Calculations on Al$_3$ZnNb$_2$ in P6$_3$/mmc with DFT (r2SCAN) yield a wavelength (dip in reflectance) of 390 nm and a reflectance (dip in reflectance) of 45 %. Calculations on RhCuSr$_2$O$_6$ in I4/m with DFT (r2SCAN) yield a wavelength (dip in reflectance) of 470 nm and a reflectance (dip in reflectance) of 13 %. With DFT (r2SCAN), we obtain for Cd$_4$Cs$_3$F$_{12}$ in Im$\bar{3}$m a wavelength (dip in reflectance) of 730 nm and a reflectance (dip in reflectance) of 0.0 %. Calculations on Zn$_3$Pd$_2$Mg$_4$ in P$\bar{3}$m1 with DFT (r2SCAN) yield a wavelength (dip in reflectance) of 720 nm and a reflectance (dip in reflectance) of 57 %. Calculations on Ag$_2$GeTe$_4$ in I$\bar{4}$2m with r2SCAN+rVV10 yield a wavelength (dip in reflectance) of 550 nm and a reflectance (dip in reflectance) of 20 %. Calculations on GaCuLa in C2/m with DFT (r2SCAN) yield a wavelength (dip in reflectance) of 670 nm and a reflectance (dip in reflectance) of 52 %. With DFT (r2SCAN), we obtain for TiPdIn2 in P4/mmm a wavelength (dip in reflectance) of 560 nm and a reflectance (dip in reflectance) of 44 %. Calculations on AlZr$_2$Y in Cmcm with DFT (r2SCAN) yield a wavelength (dip in reflectance) of 550 nm and a reflectance (dip in reflectance) of 48 %. With DFT (r2SCAN), we obtain for AlMnCrTi in F$\bar{4}$3m a wavelength (dip in reflectance) of 400 nm and a reflectance (dip in reflectance) of 48 %. With DFT (r2SCAN), we obtain for CaCuZnSi2 in I-4m2 a wavelength (dip in reflectance) of 610 nm and a reflectance (dip in reflectance) of 41 %. Calculations on GaPtIrSc in Pmmm with DFT (r2SCAN) yield a wavelength (dip in reflectance) of 550 nm and a reflectance (dip in reflectance) of 47 %. With DFT (r2SCAN), we obtain for SrCaZn2Sn2 in P-3m1 a wavelength (dip in reflectance) of 420 nm and a reflectance (dip in reflectance) of 40 %. Calculations on Ba2Cu in I4/mmm with r2SCAN+rVV10 yield a wavelength (dip in reflectance) of 470 nm and a reflectance (dip in reflectance) of 35 %. Calculations on MgCu$_2$K$_2$Se$_4$ in C2/m with DFT (r2SCAN) yield a wavelength (dip in reflectance) of 680 nm and a reflectance (dip in reflectance) of 4 %. With DFT (r2SCAN), we obtain for In$_4$AgPdSr$_2$ in Amm2 a wavelength (dip in reflectance) of 670 nm and a reflectance (dip in reflectance) of 53 %. With DFT (r2SCAN), we obtain for RuLa$_3$Sr in Pm$\bar{3}$m a wavelength (dip in reflectance) of 650 nm and a reflectance (dip in reflectance) of 46 %. Calculations on ScMgHf2N in P4/mmm with DFT (r2SCAN) yield a wavelength (dip in reflectance) of 610 nm and a reflectance (dip in reflectance) of 46 %. With DFT (r2SCAN), we obtain for Y5RhZn4 in P4/mmm a wavelength (dip in reflectance) of 420 nm and a reflectance (dip in reflectance) of 44 %. With r2SCAN+rVV10, we obtain for IrBa$_2$SbN in P4/mmm a wavelength (dip in reflectance) of 510 nm and a reflectance (dip in reflectance) of 31 %. With r2SCAN+rVV10, we obtain for Bi$_3$Se$_2$S$_2$ in C2/m a wavelength (dip in reflectance) of 750 nm and a reflectance (dip in reflectance) of 30 %. Calculations on PdSc$_6$Sb$_2$ in P$\bar{6}$2m with DFT (r2SCAN) yield a wavelength (dip in reflectance) of 490 nm and a reflectance (dip in reflectance) of 36 %. With DFT (r2SCAN), we obtain for Al$_4$PtNiCo$_2$ in R$\bar{3}$m a wavelength (dip in reflectance) of 660 nm and a reflectance (dip in reflectance) of 36 %. Calculations on Y4SbTe2S in P2/m with r2SCAN+rVV10 yield a wavelength (dip in reflectance) of 450 nm and a reflectance (dip in reflectance) of 26 %. Calculations on Pd$_3$Ba$_4$Si in Pmm2 with DFT (r2SCAN) yield a wavelength (dip in reflectance) of 480 nm and a reflectance (dip in reflectance) of 39 %. Calculations on La6Co2Pt in P-31m with r2SCAN+rVV10 yield a wavelength (dip in reflectance) of 580 nm and a reflectance (dip in reflectance) of 51 %. With DFT (r2SCAN), we obtain for Mg2Ga7 in P-31m a wavelength (dip in reflectance) of 560 nm and a reflectance (dip in reflectance) of 77 %. Calculations on Cu$_2$TlS$_2$ in I4/mmm with DFT (r2SCAN) yield a wavelength (dip in reflectance) of 470 nm and a reflectance (dip in reflectance) of 23 %. Calculations on ScNiAuIn in F-43m with DFT (r2SCAN) yield a wavelength (dip in reflectance) of 460 nm and a reflectance (dip in reflectance) of 39 %. Calculations on GaZnPr in P6$_3$/mmc with DFT (r2SCAN) yield a wavelength (dip in reflectance) of 460 nm and a reflectance (dip in reflectance) of 36 %. With r2SCAN+rVV10, we obtain for RuKP in P4/nmm a wavelength (dip in reflectance) of 720 nm and a reflectance (dip in reflectance) of 25 %. With DFT (r2SCAN), we obtain for Sr3Re2O9 in R-3m a wavelength (dip in reflectance) of 650 nm and a reflectance (dip in reflectance) of 0.0 %. With DFT (r2SCAN), we obtain for Bi$_2$Y$_2$O$_7$ in Fd$\bar{3}$m a wavelength (dip in reflectance) of 440 nm and a reflectance (dip in reflectance) of 16 %.